polar orthorhombic HfO2 [Pca21], hafnium-site lanthanum complexed with hafnium-site scandium; HSE06 (remark: the host may rearrange around La_Hf–Sc_Hf(+2); shallow levels aren't counted); maximum stable charge: 2 e
ordered Hf0.5Zr0.5O2 [Pc], hafnium-site gallium complexed with hafnium-site lanthanum, compositionally ordered alloy; HSE06 (remark: the host may rearrange around Ga_Hf–La_Hf(+1); a lower state of Ga_Hf–La_Hf(+1) may be missing; shallow levels aren't counted); maximum stable charge: 1 e
diamond cubic Si, substitutional nitrogen atom complexed with a substitutional selenium atom; HSE06 (remark: shallow levels aren't counted); maximum stable charge: 1 e; lowest stable net charge: 0 e
wurtzite GaN, nitrogen-site fluorine complexed with gallium-site silicon; HSE06 (remark: shallow levels aren't counted); maximum stable charge: 3 e; lowest stable net charge: 1 e
periclase (MgO), magnesium-site sodium; HSE06 (remark: shallow levels aren't counted); maximum stable charge: 0 e; lowest stable net charge: -1 e
cubic Y2O3 [Ia-3], Zr on Y's site next to a vacancy of O; HSE06 (remark: shallow levels aren't counted); maximum stable charge: 3 e; lowest stable net charge: -2 e
monoclinic Ga2O3, oxygen-site carbon complexed with oxygen-site sulfur; HSE06 (remark: C_O–S_O(+6) may not be converged; the host may rearrange around C_O–S_O(+6); shallow levels aren't counted); maximum stable charge: 6 e
2H-MoS2 [P63/mmc], sulfur-site carbon complexed with molybdenum-site rhenium; HSE06 (remark: shallow levels aren't counted); maximum stable charge: 1 e; lowest stable net charge: -1 e